ordered GeSe0.75S0.25 [Pmn2_1, #31] by r²SCAN → formation energy from the elements -0.16 eV atom⁻¹
Sr2MnO3Cl [P4/nmm, #129] by r²SCAN → formation energy from the elements -2.75 eV atom⁻¹
lithium chlorosulfonate [C2/m, #12] by r2SCAN+rVV10 → formation energy from the elements -1.60 eV atom⁻¹
Nb3Te0.75Pb0.25 [Pm-3n], random alloy by r²SCAN → formation energy from the elements -0.19 eV atom⁻¹
Zr0.938Co0.062O2 [P2_1/c, #14], random solid solution by r²SCAN → formation energy from the elements -3.54 eV atom⁻¹
Mo3Se2Te2 [R-3, #148], random solid solution by r²SCAN → formation energy from the elements -0.44 eV atom⁻¹
CdSi(As0.75P0.25)2 [I-42d, #122], random solid solution by r²SCAN → formation energy from the elements -0.22 eV atom⁻¹
ZnNi4O8 [R-3m, #166] by r²SCAN → formation energy from the elements -1.07 eV atom⁻¹
AcHICl [R3m] by r2SCAN+rVV10 → formation energy from the elements -1.86 eV atom⁻¹
Zr5Ge1.5Sb1.5 [P6_3/mcm, #193], random solid solution by r²SCAN → formation energy from the elements -0.82 eV atom⁻¹
MoIr0.733Rh0.267 [Pmma, #51], random solid solution by r²SCAN → formation energy from the elements -0.30 eV atom⁻¹
(In0.104Al0.896)2O3 [R-3c, #167], random solid solution by r²SCAN → formation energy from the elements -3.10 eV atom⁻¹